First-principles data

In experiments on TaAl (phase not stated), the formation enthalpy is -19.2 kcal/mol (298 K). TaAl (P-6m2) was studied in PBEsol, where its formation enthalpy equals -0.18 eV/atom. ordered Ge0.5Si0.5O2 (F-43m, No. 216) was studied in PBEsol, where its formation enthalpy equals -2.20 eV/atom. ordered Cd0.5Zn0.5H2 (Cmmm, No. 65) was studied in SevenNet-l3i5 (machine-learned potential), where its formation enthalpy equals 0.29 eV/atom. Within MACE-MPA-0 (machine-learned potential), PbCuLa (P63/mmc, No. 194) is found to have a formation enthalpy of -0.41 eV/atom. ScLa3O6 (Cm, No. 8) was studied in r2SCAN, where its formation enthalpy equals -3.72 eV/atom. ordered SnS0.5Te0.5 (C2/m, No. 12) was studied in PBEsol, where its formation enthalpy equals -0.34 eV/atom. Within r2SCAN, Mo3ZrC2N2 (P-3m1, No. 164) is found to have a formation enthalpy of -0.30 eV/atom. Within PBEsol, AgNiSn2 (P-3m1) (remark: doubtful: it includes the strain energy of another functional's geometry) is found to have a formation enthalpy of -0.15 eV/atom. Within LAK, Sc2InN3 (P-3m1) (remark: doubtful: it includes the strain energy of another functional's geometry) is found to have a formation enthalpy of -1.35 eV/atom. WVC2 (Pmm2, No. 25) was studied in r2SCAN, where its formation enthalpy equals -0.16 eV/atom. Within PBEsol, GeSi5C6 (P3m1, No. 156) is found to have a formation enthalpy of -0.16 eV/atom. Within MACE-MPA-0 (machine-learned potential), SnSi2O6 (C222, No. 21) is found to have a formation enthalpy of -2.45 eV/atom. Within PBEsol, tetragonal strontium stannate (I4/mcm, No. 140) is found to have a formation enthalpy of -2.32 eV/atom. PbSrTi2O6 (Fm-3m) was studied in PBE (remark: doubtful: it includes the strain energy of another functional's geometry), where its formation enthalpy equals -2.70 eV/atom. ordered Ga0.5Al0.5P (Cm, No. 8) (ordering with Cm symmetry, 44% of pairs unlike) was studied in PBEsol, where its formation enthalpy equals -0.48 eV/atom. Within SevenNet-l3i5 (machine-learned potential), a 2D form of Ta2PtS4Se2 is found to have a formation enthalpy of -0.79 eV/atom. Within PBEsol, ordered Ta0.5Nb0.5C (P-6m2, No. 187) is found to have a formation enthalpy of -0.44 eV/atom. Al3Ga4As6Sb (I-4m2, No. 119) was studied in PBEsol, where its formation enthalpy equals -0.30 eV/atom. Within r2SCAN, InAgSTe (I212121, No. 24) (remark: doubtful: it includes the strain energy of another functional's geometry) is found to have a formation enthalpy of -0.44 eV/atom. Within PBEsol, PtTiSi2 (Pmmm, No. 47) is found to have a formation enthalpy of -0.66 eV/atom. Within LAK, PbSrF4 (P4/nmm, No. 129) (remark: doubtful: it includes the strain energy of another functional's geometry) is found to have a formation enthalpy of -3.46 eV/atom. Within PET-MAD-S 1.6 (machine-learned potential), PbHgSSe (P3m1) is found to have a formation enthalpy of -0.35 eV/atom. Within optB88-vdW, SnHfS4 (C2/m, No. 12) (remark: doubtful: it includes the strain energy of another functional's geometry) is found to have a formation enthalpy of -1.08 eV/atom. Within LDA, InBPAs (P3m1, No. 156) is found to have a formation enthalpy of 0.15 eV/atom.